DFT results

La₂Pd₄Al₃Ge (P-4m2) by DFT (r2SCAN) => states at the Fermi level per eV per atom of its element (La 5d) 0.91, states at the Fermi level per eV per atom of its element (La 4f) 0.087, states at the Fermi level per eV per atom of its element (Pd 4d) 0.22, states at the Fermi level per eV per atom of its element (Al 3p) 0.72, states at the Fermi level per eV per atom of its element (Ge 4s) 0.022, states at the Fermi level per eV per atom of its element (Ge 4p) 0.35
AuGeS (Pca2₁) by DFT (r2SCAN) => states at the Fermi level per eV per atom of its element (Au 5d) 0.18, states at the Fermi level per eV per atom of its element (Ge 4s) 0.12, states at the Fermi level per eV per atom of its element (Ge 4p) 0.22, states at the Fermi level per eV per atom of its element (S 3p) 0.28
Ba2ScTcO6 (C2/m) by DFT (r2SCAN) => states at the Fermi level per eV per atom of its element (Ba 5d) 0.031, states at the Fermi level per eV per atom of its element (Sc 3d) 0.035, states at the Fermi level per eV per atom of its element (Tc 4d) 0.94, states at the Fermi level per eV per atom of its element (O 2p) 0.11
Pd20Sb7 (R-3) by DFT (r2SCAN) => states at the Fermi level per eV per atom of its element (Pd 4d) 0.25, states at the Fermi level per eV per atom of its element (Sb 5s) 0.071, states at the Fermi level per eV per atom of its element (Sb 5p) 0.37
Ta₂Nb₄Si₃C₃ (C2/c) by DFT (r2SCAN) => states at the Fermi level per eV per atom of its element (Ta 5d) 0.36, states at the Fermi level per eV per atom of its element (Nb 4d) 0.43, states at the Fermi level per eV per atom of its element (Si 3p) 0.21, states at the Fermi level per eV per atom of its element (C 2p) 0.086
La₂MgBi₅ (Cmmm) by r2SCAN+rVV10 => states at the Fermi level per eV per atom of its element (La 5d) 0.37, states at the Fermi level per eV per atom of its element (La 4f) 0.16, states at the Fermi level per eV per atom of its element (Bi 6s) 0.024, states at the Fermi level per eV per atom of its element (Bi 6p) 0.48
Y4Te5Se (C2/m) by r2SCAN+rVV10 => states at the Fermi level per eV per atom of its element (Y 4d) 0.053, states at the Fermi level per eV per atom of its element (Te 5s) 0.00, states at the Fermi level per eV per atom of its element (Te 5p) 0.071, states at the Fermi level per eV per atom of its element (Se 4p) 0.006
Sr₂RhAg (P2₁/m) by DFT (r2SCAN) => states at the Fermi level per eV per atom of its element (Sr 4d) 0.23, states at the Fermi level per eV per atom of its element (Rh 4d) 0.40, states at the Fermi level per eV per atom of its element (Ag 4d) 0.027
Sc₃RhIr₂ (P-3m1) by DFT (r2SCAN) => states at the Fermi level per eV per atom of its element (Sc 3d) 0.12, states at the Fermi level per eV per atom of its element (Rh 4d) 0.43, states at the Fermi level per eV per atom of its element (Ir 5d) 0.23
YPt2In7 (I4/mmm) by DFT (r2SCAN) => states at the Fermi level per eV per atom of its element (Y 4d) 0.50, states at the Fermi level per eV per atom of its element (Pt 5d) 0.15, states at the Fermi level per eV per atom of its element (In 5s) 0.055, states at the Fermi level per eV per atom of its element (In 5p) 0.23
Ca₂NiPdZn (Imm2) by DFT (r2SCAN) => states at the Fermi level per eV per atom of its element (Ca 3d) 0.33, states at the Fermi level per eV per atom of its element (Ni 3d) 0.39, states at the Fermi level per eV per atom of its element (Pd 4d) 0.11, states at the Fermi level per eV per atom of its element (Zn 3d) 0.010
Sr₂NiGe₂ (C2/m) by DFT (r2SCAN) => states at the Fermi level per eV per atom of its element (Sr 4d) 0.44, states at the Fermi level per eV per atom of its element (Ni 3d) 0.73, states at the Fermi level per eV per atom of its element (Ge 4s) 0.028, states at the Fermi level per eV per atom of its element (Ge 4p) 0.57